Q: What does DFT (LDA) give for NaInO$_{2}$ in I-42d (remark: without LO-TO splitting)?
A: The highest-frequency Γ mode without LO–TO splitting is 595 cm^-1.

Task: estimate the DFT-PBEsol result for Ga$_{5}$Al$_{2}$SbAs$_{6}$ in R3m (+2% uniaxial strain along [11-20]) (remark: without LO-TO splitting).
Answer: highest-frequency Γ mode without LO–TO splitting 366 cm^-1

Q: What does DFT-PBEsol give for Sr$_{2}$AgAl in Amm2 (remark: without LO-TO splitting)?
A: The highest-frequency Γ mode without LO–TO splitting is 240 cm^-1.

Q: What does DFT-PBEsol give for CsRb$_{2}$InI$_{6}$ in R3 (on the lattice of CsRb2YI6) (remark: without LO-TO splitting)?
A: The highest-frequency Γ mode without LO–TO splitting is 129 cm^-1.

Task: estimate the PET-OMat-S (machine-learned potential) result for rock-salt ZrO (remark: without LO-TO splitting).
Answer: highest-frequency Γ mode without LO–TO splitting 385 cm^-1

Q: What does SevenNet-l3i5+D3(BJ) (machine-learned potential) give for Sr2LaRuO6 in P-1, No. 2 (remark: not the ground state; without LO-TO splitting)?
A: The highest-frequency Γ mode without LO–TO splitting is 692 cm^-1.

Q: What does PET-OMAD-S (machine-learned potential) give for Lu3GeSe2 in Immm (remark: without LO-TO splitting)?
A: The highest-frequency Γ mode without LO–TO splitting is 183 cm^-1.

Task: estimate the DFT-PBEsol result for CuGa$_{2}$AsS$_{2}$ in I-4m2 (remark: without LO-TO splitting).
Answer: highest-frequency Γ mode without LO–TO splitting 344 cm^-1

Q: What does PET-OMat-S+D3(BJ) (machine-learned potential) give for Na$_{2}$LiTaS$_{4}$ in P-42m (+2% uniaxial strain along [100]) (remark: without LO-TO splitting)?
A: The highest-frequency Γ mode without LO–TO splitting is 468 cm^-1.

Task: estimate the DFT-PBEsol result for BaIn$_{2}$H$_{2}$ in P-3m1 (remark: without LO-TO splitting).
Answer: highest-frequency Γ mode without LO–TO splitting 1194 cm^-1

Q: What does PET-MAD-S 1.6 (machine-learned potential) give for Ba$_{4}$S$_{3}$O in C2/m (remark: without LO-TO splitting)?
A: The highest-frequency Γ mode without LO–TO splitting is 282 cm^-1.

Task: estimate the hybrid DFT (HSE06) result for BaSrCdAs2 in Cmc21 (-1% biaxial strain in the (001) plane) (remark: without LO-TO splitting).
Answer: highest-frequency Γ mode without LO–TO splitting 179 cm^-1

Q: What does rev-vdW-DF2 give for Y$_{2}$ZrP$_{3}$ in I4/mmm (+1% biaxial strain in the (001) plane) (remark: without LO-TO splitting)?
A: The highest-frequency Γ mode without LO–TO splitting is 336 cm^-1.

Q: What does r2SCAN+rVV10 give for 2H-WTe2 in P63/mmc (remark: without LO-TO splitting)?
A: The highest-frequency Γ mode without LO–TO splitting is 247 cm^-1.

Task: estimate the HSE12s result for MoRu$_{3}$Si$_{2}$ in P4/mmm (remark: without LO-TO splitting).
Answer: highest-frequency Γ mode without LO–TO splitting 430 cm^-1

Q: What does DFT-PBEsol give for monoclinic ZrMo$_{2}$O$_{8}$ in C2/c (-0.75% uniaxial strain along [001]) (remark: without LO-TO splitting)?
A: The highest-frequency Γ mode without LO–TO splitting is 1003 cm^-1.

Task: estimate the DFT (r2SCAN) result for NbIr$_{3}$ in Pm-3m (+0.75% biaxial strain in the (001) plane) (remark: without LO-TO splitting).
Answer: highest-frequency Γ mode without LO–TO splitting 166 cm^-1

Task: estimate the DFT (r2SCAN) result for MgO2 in Pa-3 (+1.5% uniaxial strain along [001]) (remark: without LO-TO splitting).
Answer: highest-frequency Γ mode without LO–TO splitting 904 cm^-1

Q: What does DFT-PBEsol give for MgCd2Zn3S6 in P3m1 (remark: without LO-TO splitting)?
A: The highest-frequency Γ mode without LO–TO splitting is 386 cm^-1.

Task: estimate the DFT-PBEsol result for Sc$_{3}$Sb$_{2}$Te in P-3m1 (remark: without LO-TO splitting).
Answer: highest-frequency Γ mode without LO–TO splitting 227 cm^-1

Q: What does CHGNet 0.3.0 (machine-learned potential) give for In$_{4}$N$_{2}$PSb in P3m1 (remark: doubtful: it relaxed to a cell whose proportions differ from the given one's by over 8%; without LO-TO splitting)?
A: The highest-frequency Γ mode without LO–TO splitting is 402 cm^-1.

Q: What does DFT (r2SCAN) give for InGa$_{2}$P$_{3}$ in I-4m2 (-1.2% biaxial strain in the (001) plane) (remark: without LO-TO splitting)?
A: The highest-frequency Γ mode without LO–TO splitting is 372 cm^-1.

Task: estimate the DFT (r2SCAN) result for ZnInAlTe$_{4}$ in I-4 (remark: without LO-TO splitting).
Answer: highest-frequency Γ mode without LO–TO splitting 311 cm^-1

Task: estimate the DFT-PBEsol result for Hf$_{2}$NbSi in P4/mmm (remark: without LO-TO splitting).
Answer: highest-frequency Γ mode without LO–TO splitting 270 cm^-1

Task: estimate the DFT (r2SCAN) result for ScZrRuCo in P4mm (remark: without LO-TO splitting).
Answer: highest-frequency Γ mode without LO–TO splitting 309 cm^-1

Task: estimate the DFT (r2SCAN) result for MgB in R-3m (remark: without LO-TO splitting).
Answer: highest-frequency Γ mode without LO–TO splitting 637 cm^-1

Q: What does DFT-PBEsol give for CaMg$_{3}$Au$_{4}$ in P4/mmm (remark: without LO-TO splitting)?
A: The highest-frequency Γ mode without LO–TO splitting is 265 cm^-1.

Q: What does DFT (LDA) give for In$_{2}$SeBr$_{4}$ in I4/mmm (remark: without LO-TO splitting)?
A: The highest-frequency Γ mode without LO–TO splitting is 175 cm^-1.

Task: estimate the DFT-PBEsol result for V3Pb in Pm-3n (on the lattice of V3Pt) (remark: without LO-TO splitting).
Answer: highest-frequency Γ mode without LO–TO splitting 309 cm^-1

Q: What does DFT-PBEsol give for orthorhombic BeSiN2 in Pna21 (+0.8% biaxial strain in the (001) plane) (remark: without LO-TO splitting)?
A: The highest-frequency Γ mode without LO–TO splitting is 916 cm^-1.

Q: What does r2SCAN+rVV10 give for Sn$_{2}$SSe$_{2}$Te in P3m1 (remark: without LO-TO splitting)?
A: The highest-frequency Γ mode without LO–TO splitting is 303 cm^-1.

Task: estimate the DFT (r2SCAN) result for YNiB2 in Amm2 (+0.75% uniaxial strain along [100]) (remark: without LO-TO splitting).
Answer: highest-frequency Γ mode without LO–TO splitting 1021 cm^-1